First-principles data

Cu2ScSi2 (I4/mmm, tetragonal), P = 16 GPa; v2-sregTM; N(E) within ~0.2 eV of E_F: 0.219 states/eV per atom
AlAu (P21/m, monoclinic), uniaxial strain ∥ [001]: +1%; DFT-r2SCAN; cell parameter a: 6.363 Å; cell parameter along the b axis: 3.316 Å; cell length c: 6.504 Å; calculated density: 10.86 g/cm³; mean distance to the closest neighbouring atom: 2.601 Å; min. Au–1NN distance: 2.590 Å [experiment: unstrained AlAu (monoclinic B31, P21/m): density = 10.7 g/cm³]